First-principles data

We ran r2SCAN+rVV10 on RbYbGaTe3 (space group Cmcm) and found that its magnetic moment at the Yb site is 0.22 μB.
We ran r2SCAN on WNi3Rh4 (space group Pmma) and found that its magnetic moment at the W site is -0.13 μB.
When Sc6AlSb2 (space group P-62m) is calculated with r2SCAN, the magnetic moment at the Al site is -0.07 μB.
We ran r2SCAN on Ni2IrSi (space group P4/mmm) and found that its magnetic moment at the Ni site is 0.42 μB and its magnetic moment at the Ir site is 0.10 μB.
We ran r2SCAN+U+rVV10 on K2Co(CO3)2·4H2O (space group P21/c) and found that its magnetic moment at the Co site is 2.64 μB.
We ran r2SCAN+rVV10 on Na2CeAcS4 (space group P2/m) and found that its magnetic moment at the Ce site is 1.00 μB.
We ran r2SCAN on WNi5Rh6 (space group C2/m) and found that its magnetic moment at the W site is -0.19 μB.
When Sc2Fe3Co (space group R-3m) is calculated with r2SCAN, the magnetic moment at the Sc site is -0.64 μB, the magnetic moment at the Fe site is 2.62 μB and the magnetic moment at the Co site is 1.69 μB.
We ran r2SCAN on MgZrCu (space group P-62m) and found that its magnetic moment at the Zr site is 0.22 μB.
When Zr2Fe2Ga (space group P4/mbm) is calculated with r2SCAN, the magnetic moment at the Zr site is -0.32 μB and the magnetic moment at the Fe site is 2.21 μB.
When MoCoP (space group Pnma) is calculated with r2SCAN, the magnetic moment at the Mo site is -0.15 μB and the magnetic moment at the Co site is 0.38 μB.
When Rb4Ce3UTe8 (space group R-3m) is calculated with r2SCAN+rVV10, the magnetic moment at the Ce site is 1.05 μB and the magnetic moment at the U site is 2.81 μB.
We ran r2SCAN+U on Ra2FeThO6 (space group Fm-3m) and found that its magnetic moment at the Fe site is 3.71 μB.
When Co2NpCl8 (space group C2/c) is calculated with r2SCAN+U+rVV10, the magnetic moment at the Co site is 2.67 μB and the magnetic moment at the Np site is -2.88 μB.
When KBaVCl6 (space group P-31c) is calculated with r2SCAN+U+rVV10, the magnetic moment at the V site is 1.76 μB.
When Sr2EuRhO6 (space group P21/c) is calculated with r2SCAN, the magnetic moment at the Eu site is 5.92 μB and the magnetic moment at the Rh site is -0.92 μB.